Calculated properties

According to RPBE//rev-vdW-DF2, Ti(CH3)Cl2* dissociation into Ti(CH3)Cl* and Cl* on the Si-terminated C49-TiSi2(021) surface (a < c < b) (remark: the surface itself rearranges; the saddle has no imaginary mode on a rigid slab; the barrier may be far too high, as the path may not begin at the reactant's lowest pose; the saddle is mainly another motion than the bond's breaking) has a forward activation barrier from the adsorbed reactant of 0.49 eV.

According to RPBE//rev-vdW-DF2, the reaction NiCp2* → Ni(cyclo[CCHCHCHCH])(Cp)* + H* on Ni/Si-terminated NiSi(111) precovered with 3.9 I per nm² (1.54 nm² of surface per periodic cell) (remark: the reactant is unbound in this method, so this means little) has a forward activation barrier from the adsorbed reactant of 1.06 eV.

According to optB88-vdW//rev-vdW-DF2, the reaction HCN* → CH* + N* on Si-terminated NbSi2(10-12) precovered with 3.9 Si per nm² (1.53 nm² cell) (remark: the same calculation in rev-vdW-DF2 missed its lab check on clean surfaces' barriers; the search may have missed a lower arrangement of the layer) has a forward activation barrier from the adsorbed reactant of 1.12 eV and a TS energy vs. gas-phase reactant of -0.49 eV.

At the r²SCAN+rVV10//rev-vdW-DF2 level, the reaction Cu(hfac)(vtms)* → Cu(CF3C(O)CC(CF3)O)(vtms)* + H* on Al-terminated θ-CuAl2(001) precovered with 5.5 C2H5 per nm² (1.83 nm² cell, hfac: hexafluoroacetylacetonate, vtms: vinyltrimethylsilane, SiC5H12) (remark: the same calculation in rev-vdW-DF2 missed its lab check on clean surfaces' barriers; the surface itself rearranges; it may split as it lands; the layer rearranges into a higher form than its reference, and a lower one may exist) shows a forward activation barrier from the adsorbed reactant of 2.77 eV.

At the r²SCAN+rVV10//rev-vdW-DF2 level, the reaction SiH3Cl* → SiH3* + Cl* on Si-terminated tetragonal MoSi2(112) precovered with 5.6 I per nm² (1.24 nm² cell) (remark: the same calculation in rev-vdW-DF2 missed its lab check on clean surfaces' barriers; the surface itself rearranges; the barrier may be too high, as the path starts above the reactants' lowest state; the layer rearranges into a higher form than its reference, and a lower one may exist; the search may have missed a lower arrangement of the layer) shows a forward activation barrier from the adsorbed reactant of 1.57 eV and a reverse activation barrier from the separately adsorbed products of 1.54 eV.

At the r²SCAN+rVV10//rev-vdW-DF2 level, the reaction CH3CH(CH3)OH* → CH3CH(CH2)OH* + H* on Mo(110) precovered with 1.7 C6H6 per nm² (1.75 nm² cell) (remark: the same calculation in rev-vdW-DF2 missed its lab check on clean surfaces' barriers) shows a forward activation barrier from the adsorbed reactant of 1.01 eV.

According to rev-vdW-DF2, the reaction RuCp2* → Ru(cyclo[CCHCHCHCH])(Cp)* + H* on Ru(10-15) precovered with 8.9 NH per nm² (1.69 nm² of surface per periodic cell) (remark: this method missed its lab check on clean surfaces' barriers) has a forward activation barrier from the adsorbed reactant of 0.64 eV.

At the rev-vdW-DF2 level, the formation of C* and O* from surface-bound CO on the (211) facet of Rh with preadsorbed C at an areal density of 5.6 nm⁻² (1.07 nm² of surface per periodic cell) (remark: this method missed its lab check on clean surfaces' barriers; the surface itself rearranges; the layer has a lower arrangement that the search missed; the layer rearranges into a lower form than its reference) shows a forward activation barrier from the adsorbed reactant of 2.68 eV and a reverse activation barrier from the separately adsorbed products of 1.46 eV.

According to optB88-vdW//rev-vdW-DF2, the elementary step Al(C2H5)Cl* → Al(C2H5)* + Cl* on the Al/Cu-terminated η2-CuAl(001) surface, with cell axes ordered b < c < a (remark: the same calculation in rev-vdW-DF2 missed its lab check) has a forward activation barrier from the adsorbed reactant of 0.54 eV.

According to rev-vdW-DF2, CH2C(C)O(ads) → CHC(C)O(ads) + H(ads) on RuAl(110) with mixed Al/Ru termination (remark: this method missed its lab check) has a forward activation barrier from the adsorbed reactant of 1.18 eV.

According to optB88-vdW//rev-vdW-DF2, the reaction Ir(MeCp)(cod)* → Ir(cod)* + (MeCp)* on Ir(111) precovered with 5.0 O per nm² (1.61 nm² cell, cod: 1,5-cyclooctadiene) (remark: the same calculation in rev-vdW-DF2 missed its lab check on clean surfaces' barriers; the barrier may be too high, as the path starts above the reactants' lowest state; the saddle is mainly another motion than the bond's breaking) has a forward activation barrier from the adsorbed reactant of 1.14 eV.

According to RPBE//rev-vdW-DF2, the reaction Si2Cl6* → 2 SiCl3* on Si-terminated CoSi2(111) precovered with 0.7 iPr-dad per nm² (1.49 nm² cell, iPr-dad: 1,4-diisopropyl-1,4-diazabutadiene) (remark: only an estimate, as no saddle converged; the reactant is unbound in this method, so this means little) has a forward activation barrier from the adsorbed reactant of 2.37 eV.

At the r²SCAN+rVV10//rev-vdW-DF2 level, the transfer of one chlorine atom from Al(CH3)2Cl* to the surface, leaving Al(CH3)2*, on I-modified Al3Sc(111) (Al/Sc-terminated, 5.2 preadsorbed I/nm²) (1.16 nm² of surface per periodic cell) (remark: the same calculation in rev-vdW-DF2 missed its lab check on clean surfaces' barriers; the layer rearranges into a higher form than its reference, and a lower one may exist; the saddle has no imaginary mode on a rigid slab) shows a forward activation barrier from the adsorbed reactant of 0.47 eV.

At the rev-vdW-DF2 level, Hf(HF)(NH)F3(a) → Hf(NH)F3(a) + HF(a), HfN(100), Hf/N termination (remark: this method missed its lab check; freeing the products takes more than this barrier; a reactant or product has no intact minimum) shows a forward activation barrier from the adsorbed reactant of 0.37 eV.

According to rev-vdW-DF2, the reaction Si2Cl6* → 2 SiCl3* on Si-terminated TaSi2(10-12) precovered with 15.7 F per nm² (1.53 nm² of surface per periodic cell) (remark: this method missed its lab check on clean surfaces' barriers; the surface itself rearranges; the layer rearranges into a lower form than its reference; the layer has a lower arrangement that the search missed; the barrier may be far too high, as the path may not begin at the reactant's lowest pose; counts from the reactant's rearranged layer; the top may be too high, as its layer is in a higher form than the reactant's; the search may have missed a lower arrangement of the layer; may include a further rebuilding of the surface; further bonds break past the saddle) has a forward activation barrier from the adsorbed reactant of 4.19 eV.

According to r²SCAN+rVV10//rev-vdW-DF2, the reaction Ni(iPr-amd)2* → Ni(iPr-amd)* + iPr-amd* on Al/Ni-terminated NiAl(110) (iPr-amd: N,N'-diisopropylacetamidinate) (remark: the same calculation in rev-vdW-DF2 missed its lab check) has a forward activation barrier from the adsorbed reactant of 0.03 eV and a TS energy vs. gas-phase reactant of -2.19 eV.

At the optB88-vdW//rev-vdW-DF2 level, the dissociation of adsorbed cyclo[CH(SiH3)CHCHCHCH] into adsorbed Cp and SiH3 on the Si-terminated HfSi(210) surface (lattice parameters b < c < a) (remark: the same calculation in rev-vdW-DF2 missed its lab check) shows a forward activation barrier from the adsorbed reactant of 0.43 eV and a TS energy vs. gas-phase reactant of -1.45 eV.

According to r²SCAN+rVV10//rev-vdW-DF2, the reaction SiH3CH3* → CH3* + SiH3* on Ni-terminated δ-Ni2Si(100) (axes b < a < c) precovered with 13.4 Si per nm² (1.05 nm² cell) (remark: the same calculation in rev-vdW-DF2 missed its lab check on clean surfaces' barriers; the surface itself rearranges) has a forward activation barrier from the adsorbed reactant of 1.30 eV, a reverse activation barrier from the separately adsorbed products of 3.15 eV and a TS energy vs. gas-phase reactant of 0.91 eV.

At the optB88-vdW//rev-vdW-DF2 level, the reaction AlH3(N(CH3)3)* → AlH3* + N(CH3)3* on Al-terminated Al3Ti(110) precovered with 15.0 F per nm² (1.4 nm² of surface per periodic cell) (remark: the same calculation in rev-vdW-DF2 missed its lab check on clean surfaces' barriers; the surface itself rearranges; the layer rearranges into a lower form than its reference; an adsorbed state may be short-lived; it may split as it lands; counts from the reactant's rearranged layer; may include a further rebuilding of the surface) shows a forward activation barrier from the adsorbed reactant of 1.39 eV.

According to rev-vdW-DF2, Si2H6* → SiH3SiH2* + H* on Co/Si-terminated CoSi(100) with 1.3 iPr-amd per nm² (1.56 nm² cell, iPr-amd: N,N'-diisopropylacetamidinate) (remark: this method missed its lab check on clean surfaces' barriers; it may split as it lands) has a forward activation barrier from the adsorbed reactant of 0.46 eV.

At the optB88-vdW//rev-vdW-DF2 level, the reaction TiCl4* → TiCl3* + Cl* on Al-terminated γ-TiAl(110) precovered with 8.8 H per nm² (1.37 nm² of surface per periodic cell) (remark: the same calculation in rev-vdW-DF2 missed its lab check on clean surfaces' barriers) shows a forward activation barrier from the adsorbed reactant of 0.48 eV, a TS energy vs. gas-phase reactant of -2.08 eV and an ETS(covered) − ETS(clean), both relative to the gas phase of -0.15 eV.

At the RPBE//rev-vdW-DF2 level, the decomposition of adsorbed SiH3Cl to adsorbed SiH2Cl and adsorbed H on silicon-terminated Mo3Si(110) with 8.9 preadsorbed silicon atoms per square nanometer (1.35 nm² of surface per periodic cell) (remark: the reactant is unbound in this method, so this means little) shows a forward activation barrier from the adsorbed reactant of 0.42 eV.

At the r²SCAN+rVV10//rev-vdW-DF2 level, the reaction CO* → C* + O* on Ru/Si-terminated CsCl-type RuSi(110) precovered with 14.4 Si per nm² (0.97 nm² of surface per periodic cell) (remark: the same calculation in rev-vdW-DF2 missed its lab check on clean surfaces' barriers; an adsorbed state may be short-lived; the surface itself rearranges) shows a forward activation barrier from the adsorbed reactant of 1.11 eV.

According to RPBE//rev-vdW-DF2, Ta(NH2)F5* → Ta(NH2)F4* + F* on the N-terminated ε-TaN(10-11) surface (remark: a bond is so stretched that an adsorbate may be little more than its pieces; the top lies below the separated reactants or products) has a forward activation barrier from the adsorbed reactant of -0.01 eV.